DFT results

PdCo5 [P-3m1], (11-20)-oriented surface, 7.6 Å film by MEAM (force field) → surface energy per unit area 2.08 J m-2
Ge2Si2C [Imm2], (100)-oriented surface, 7.1 Å film by OFR2 (remark: doubtful: it includes the strain energy of another functional's geometry) → surface energy per unit area 1.27 J m-2